First-principles data

* FeCo3Ni2Zn2N2 [Fmmm]: r2SCAN electronic DOS in a window of about ±0.4 eV centered on the Fermi energy 0.421 states/eV per atom, spin polarization around the Fermi energy -48.01 %, highest phonon frequency at q = 0 for the cell used in the calculation 682.1 1/cm, maximum site-projected spin moment 2.454 Bohr magnetons
* CoAl4 [I4/m]: HSEsol theoretical Eg 0.00 eV
* Ti2MoZr6N3 [C2/m], -3% uniaxial strain along [010]: r2SCAN+rVV10 V/N 16.5 Å³/atom
* Cu2SbTe [P-6m2]: PBEsol electronic DOS in a window of about ±0.2 eV centered on the Fermi energy 0.448 states/eV per atom, ħω_p (directional average) 7.500 eV, Drude plasma frequency for light polarized in the basal plane 7.186 eV, Drude plasma energy ħω_p along the c axis 8.091 eV, ρ0λ averaged over transport directions 9.000 10⁻¹⁶ Ω m², ρλ perpendicular to the c-axis 9.688 10⁻¹⁶ Ω m²
* Cs3KAg2P2 [Pm]: r2SCAN E_f -0.41 eV/atom
* Hg2Zn3S2Te3 [Imm2], uniaxial strain ∥ [100]: +1%: r2SCAN energy difference ΔE with respect to the unstrained lattice 0.499 meV atom⁻¹, uniaxial stress σ (positive in tension) 0.587 GPa
* ZnAsS3 [C2/m], +0.5% equibiaxial strain in (001): HSE06+D3 V/N 21.2 Å³/atom
* BaPt2Ga2 [I4/mmm]: r2SCAN E_f -0.85 eV/atom